{"compound": "Cd6SeS5", "space_group": "P31m", "method": "r²SCAN+rVV10+SOC", "mh* (harmonic average over directions) [mₑ]": 0.411}
{"compound": "Hf3Si3N8", "space_group": "Imm2", "method": "PBE", "remark": "doubtful", "mh* (harmonic average over directions) [mₑ]": 2.052}
{"compound": "ordered Sc0.5Ga0.25Al0.25N", "space_group": "P4/mmm", "method": "PBE", "mh* (harmonic average over directions) [mₑ]": 0.264}
{"compound": "SnPtS4", "space_group": "C2/m", "method": "LDA", "mh* (harmonic average over directions) [mₑ]": 0.476}
{"compound": "CdI2-type HfSe2", "system": "2D slab, 1 ML", "method": "LDA", "mh* (harmonic average over directions) [mₑ]": 0.162}
{"compound": "Sr3ZrHfTiO9", "space_group": "Amm2", "method": "mBJ", "mh* (harmonic average over directions) [mₑ]": 1.637}
{"compound": "CdIn2SeS3", "space_group": "P1", "method": "r2SCAN", "mh* (harmonic average over directions) [mₑ]": 0.472, "mixing energy relative to CdIn2Se4 and CdIn2S4 in the I-4 structure [meV per atom]": 1.653}
{"compound": "ordered Hf0.75Zr0.25SSe", "space_group": "Pm", "system": "2D slab, 2-layer stack", "method": "PBE+D3(BJ)", "mh* (harmonic average over directions) [mₑ]": 0.203}